DFT results

- RuAgCu2, slab model of the (11-20) surface, roughly 8 Å in thickness, outermost Ag sites occupied by Pt: MS1 work function φ 4.73 eV
- L12 ZrPt3 (space group Pm-3m), (111) face, 4.6-Å-thick slab: HSE12 work function φ 5.11 eV
- Pt3Sn4 (space group C2/m), (001) face, 5.4-Å-thick slab: HSE06 work function φ 4.60 eV
- Ru2Al3 (space group I4/mmm), (110) face, 8.7-Å-thick slab: HSE06 work function φ 4.56 eV
- YCo2Ge2 (space group P4/nmm), (100) face, 4.0-Å-thick slab: r2SCAN work function φ 4.14 eV
- ordered Cs0.5K0.5PtO2 (space group Amm2), (010) face, 12.7-Å-thick slab: PBEsol work function φ 3.64 eV
- SrAuP (space group P-6m2), (11-20) surface, 10.6 Å film: MS1 work function φ 3.36 eV
- Co2Ge3 (space group C2/c), (010) face, 9.9-Å-thick slab: PBEsol work function φ 4.54 eV
- In3B2PAs4 (space group Imm2), (010) face, 7.6-Å-thick slab: r2SCAN work function φ 4.57 eV
- NbCo2Ni (space group R-3m), (0001) face, 6.2-Å-thick slab: vdW-DF2 work function φ 5.14 eV
- Mg2Pd3Sn (space group P-3m1), (11-20) surface, 11.3 Å film: HSE03 work function φ 4.26 eV
- CaRu2As2 (space group I4/mmm), (100) face, 8.3-Å-thick slab: r2SCAN work function φ 4.15 eV
- Ta5Mo (space group Cmmm), (010) face, 20.8-Å-thick slab: r²SCAN+rVV10+SOC work function φ 4.97 eV
- BaCu2In (space group R-3m), (11-20) face, 9.0-Å-thick slab: r2SCAN work function φ 3.16 eV
- SrAu2AgZn2 (space group P-3m1), (10-10) face, 15.4-Å-thick slab: PBEsol work function φ 4.18 eV
- CaLaRh4In2 (space group P-6m2), (11-20) surface, 6.8 Å film: optB88-vdW work function φ 3.89 eV
- LaIr2SnSb (space group P4/nmm), (100) face, 6.6-Å-thick slab: HSE06 work function φ 3.96 eV
- AgCuAu2Sn2 (space group Cmme), (110) face, 10.6-Å-thick slab: BEEF-vdW work function φ 4.49 eV
- AgGa2Al3 (space group C2/m), (010) face, 13.0-Å-thick slab: r2SCAN work function φ 4.17 eV
- FeSi-type PdAl, (110) face, 13.7-Å-thick slab: r2SCAN work function φ 4.61 eV
- TaW4Ir5 (space group P4/mmm), (110) surface, 3.9 Å film: r2SCAN work function φ 4.59 eV
- TiNb2Mo3 (space group Amm2), (010) surface, 11.4 Å film: r2SCAN work function φ 4.58 eV
- Ta2WB2 (space group P4/mbm), (100) face, 18.2-Å-thick slab: vdW-DF3-opt1 work function φ 4.52 eV
- Y2PtTe, slab model of the (11-20) surface, about 10 Å thick, orientation given in the ordered crystal's axes, with palladium in place of the outermost platinum: HSE06 work function φ 3.35 eV
- YNiCuSi2 (space group I-4m2), (100) face, 11.8-Å-thick slab: HSE06 work function φ 4.29 eV
- Ru2Si (space group Pnma), (010) surface, 4.0 Å film: r2SCAN work function φ 4.71 eV
- Ta8Au (space group I4/mmm), (110) face, 20.4-Å-thick slab: PBEsol work function φ 4.89 eV
- La4Pd2Ag5 (space group P2/m), (001) face, 8.9-Å-thick slab: r2SCAN work function φ 3.71 eV
- Zr3NbCu2 (space group P4/mmm), (101) face, 9.3-Å-thick slab: WC work function φ 3.72 eV
- Ti2RhNiSb2 (space group R3m), (11-20) face, 6.3-Å-thick slab: r2SCAN work function φ 4.22 eV
- MoPd5, slab model of the (10-10) surface, thickness ≈ 8 Å, indexed as {11-20} in the underlying hexagonal cell, Ag substituted for the outermost Pd: WC work function φ 4.33 eV
- SrZn2InGa (space group Imm2), (010) surface, 8.7 Å film: HSE06 work function φ 3.60 eV